Calculated properties

formula & space group & system & theory & remark & result \\
\hline
the reaction MoI4(g) + 6 SiH3Cl(g) → MoSi2(s) + SiI4(g) + 3 SiCl2(g) + 9 H2(g) & - & - & ωB97M(2) with measured sublimation enthalpies and rev-vdW-DF2's formation energy of the solid & the same calculation in ωB97M-V missed its lab check & heat of reaction at 298 K (ΔH) 0.35 eV \\
Ru(0001), with a full layer of H in fcc hollows & - & band of the in-plane vibration of H bonded to three Ru (the lower in wavenumber of 2 such; 26 modes per cell), 1.0 nm² surface cell & rev-vdW-DF2 & not checked against measurements & IR intensity per cell from the dynamic dipole normal to the surface 0.2 km/mol \\
5-layer stack of WSe2 in AbA CaC AbA BcB CaC stacking & - & stacking listed bottom to top, anions in uppercase & optB86b-vdW & not checked against measurements & cell parameter a (kept at the isolated-layer value) 3.297 angstrom; per-interface interlayer cohesive energy 24.83 meV Å⁻²; out-of-plane potential difference (top minus bottom, in vacuum) -101.8 mV; 2D polarization P$_{z}$ (+z upward, normal to the layers) -0.901 pC/m \\
MgCl$_{2}$(10$\bar{1}$4) facet & - & reaction Mg* + 2 Cl* + NH3(g) → Mg vacancy + MgCl(NH2)(g) + HCl(g) at a top Mg atom (originally bonded to 5 Cl), 1.56 nm² supercell & rev-vdW-DF2//r2SCAN+rVV10 & r2SCAN+rVV10 missed its lab check on which materials etch & ΔE$_{overall}$ per atom removed 4.48 eV \\
AlN(10-10), with one NH2 on each top Al and one H on each top N & - & band of the bend of NH bonded to three Al (the lower in wavenumber of 2 such; 2 modes per cell) at the reacting site before the step N-H* + HfCl4 → N-HfCl3* + HCl, 0.9 nm² cell & r2SCAN+rVV10 & - & mean harmonic wavenumber weighted by IR intensity 940 cm^-1 \\
clean W(110) & - & isopropoxodimethylaluminium adsorbed on a full inhibitor layer of (dimethylamino)trimethylsilane (bound by SiMe3(NMe2) → SiC5H14N* + ½ H2; 2.0 per nm²), surface cell area 1.48 nm² & r2SCAN+rVV10 & - & closest Al···C contact, Al of the molecule to C of an inhibitor 2.78 angstrom; precursor Al height above the top non-hydrogen atom of the undisturbed layer 1.8 angstrom; total Bader charge of the adsorbed molecule -0.01 e \\
Sc + Ni system (two neutral atoms in free space) & - & lowest electronic state found, positive when Ni carries the partial positive charge & scalar-relativistic r2SCAN & - & dipole moment with the atoms 0.5 Å apart -2.00 D; dipole moment with the atoms 0.6 Å apart -1.51 D; dipole moment with the atoms 0.7 Å apart -3.07 D; dipole moment with the atoms 0.8 Å apart -3.82 D; dipole moment with the atoms 0.9 Å apart -4.29 D; dipole moment with the atoms 1 Å apart -4.54 D \\
rutile SnO$_{2}$ & P4$_{2}$/mnm & N$_\text{O}$, charge +1, spin 1, about Cs symmetry, nucleus: Sn with 6 O at 2.05 to 2.10 Å, 4.83 Å from the atom with the most spin & DD-PBE0 on HSE06 geometries & this charge is never the stable one & atomic spin population (Voronoi partitioning) 0.000 electrons \\
SiCl$_{2}$F$_{2}$ on Ni-terminated δ-Ni$_{2}$Si(100), indexed with b < a < c & - & - & optB88-vdW//rev-vdW-DF2 & the same calculation in rev-vdW-DF2 missed its lab check & surface binding energy of the adsorbate, E$_{b}$ (negative if bound) -0.78 eV; reaction energy of formation from gaseous HF, SiH$_{4}$, HCl and H$_{2}$ -5.07 eV \\
SiO$_{2}$ on (110)-oriented Si & - & Si atom (bonded to 4 Si at 2.35 to 2.42 Å; 1.3 Å from the defect's centre; 0.5 Å into the Si from the interface) at an O vacancy (charge 0; 0.6 Å into the amorphous SiO2 from the interface) in a stack & r2SCAN ΔSCF on HSE06 geometries & atoms' shifts narrowly missed their lab check; one small model of the interface; the frozen core made Si's shifts 12% too large in test molecules & Si 2p binding energy shift with respect to the average in the interior of defect-free silicon 0.04 eV \\
clean p(2×2)-reconstructed Si(100) surface with asymmetric (buckled) dimers after uptake of 6.8 HCl/nm² & - & removal of one surface atom as SiCl4(g), 1.18 nm² supercell & HSE06//r2SCAN+rVV10 & not checked against measurements; a rebuilt layer, which a real surface needn't reach; an upper bound & E$_{removal}$ (easiest site found, any ligands from the surface) 2.23 eV \\
Rh_6 on α-Al$_{2}$O$_{3}$(0001) with 15.3 μ-OH per nm² (hydroxylated surface) & - & energetically best arrangement flat on the substrate & r2SCAN+rVV10 & the flat form isn't level & minimum intra-cluster Rh-Rh bond length 2.32 angstrom; shortest bond length to surface O 2.14 angstrom; net Bader charge of the cluster 0.02 e; net Hirshfeld spin moment of the cluster 0.0 μB; adhesion energy relative to the free cluster frozen in its supported geometry (positive = bound) 3.34 eV \\